Within SOGGA, V₂TiMoSi₄ (space group Pmm2) is found to have a mean density of states in a window of roughly ±0.2 eV centred on EF of 0.643 states/eV per atom.
Nb₂VCN₂ (space group Cm) was studied in vdW-DF3-opt1, where its mean density of states in a window of roughly ±0.2 eV centred on EF equals 0.507 states/eV per atom.
Within HSE12, Zr₂Ru (space group P3̄m1) is found to have a mean density of states in a window of roughly ±0.2 eV centred on EF of 0.896 states/eV per atom.
Pb₅C₂Ge₂Sn (space group R3m) was studied in DFT-LDA, where its mean density of states in a window of roughly ±0.2 eV centred on EF equals 0.417 states/eV per atom.
Within rev-vdW-DF2, TaNi₃ (space group Pm3̄n) is found to have a mean density of states in a window of roughly ±0.2 eV centred on EF of 0.897 states/eV per atom.
Within HSE06 hybrid DFT, SrLaCo (space group Cmcm) is found to have a mean density of states in a window of roughly ±0.2 eV centred on EF of 0.717 states/eV per atom.
Pt2LiB (space group P-3m1) was studied in mBEEF, where its mean density of states in a window of roughly ±0.2 eV centred on EF equals 0.260 states/eV per atom and its average electron speed at the Fermi level equals 5.891 10⁵ m/s.
BaLi₃ (space group Pmmm) (cell parameters taken from BaMg₃) was studied in HSE06 hybrid DFT (remark: doubtful), where its mean density of states in a window of roughly ±0.2 eV centred on EF equals 0.743 states/eV per atom and its average electron speed at the Fermi level equals 3.867 10⁵ m/s.
Within r²SCAN-L, Hf2Se3Te (space group Cm) (at 8 GPa) is found to have a mean density of states in a window of roughly ±0.2 eV centred on EF of 0.111 states/eV per atom.
Within SG4, TaRuGe (space group P-6m2) is found to have a mean density of states in a window of roughly ±0.2 eV centred on EF of 0.492 states/eV per atom, an average electron speed at the Fermi level of 5.874 10⁵ m/s, an orientationally averaged unscreened plasma frequency of 5.734 eV, an in-plane Drude plasma frequency of 5.065 eV, a Drude plasma energy ħω_p along the c axis of 6.880 eV and a directionally averaged resistivity–mean free path product of 9.742 10⁻¹⁶ Ω m².
PdZnIn₄ (space group P4/mmm) was studied in N12, where its mean density of states in a window of roughly ±0.2 eV centred on EF equals 0.377 states/eV per atom.
IrAgIn₂ (space group Pmmm) (cell parameters taken from IrRhIn₂) was studied in BLYP, where its mean density of states in a window of roughly ±0.2 eV centred on EF equals 0.339 states/eV per atom and its average electron speed at the Fermi level equals 7.059 10⁵ m/s.
Within revTPSS, WMo₂ (space group Fmmm) is found to have a mean density of states in a window of roughly ±0.2 eV centred on EF of 0.574 states/eV per atom and an average electron speed at the Fermi level of 7.191 10⁵ m/s.
Within r2SCAN meta-GGA, Sn₂MoS₃Te₃ (space group P3m1) is found to have a mean density of states in a window of roughly ±0.2 eV centred on EF of 0.453 states/eV per atom.
Ge₂Se₃ (space group R3̄m) was studied in r²SCAN+rVV10, where its mean density of states in a window of roughly ±0.2 eV centred on EF equals 0.417 states/eV per atom.
Within vdW-DF2, TaW₂MoAs₄ (space group Pmm2) (cell parameters taken from TaW₂MoP₄) is found to have a mean density of states in a window of roughly ±0.2 eV centred on EF of 0.536 states/eV per atom.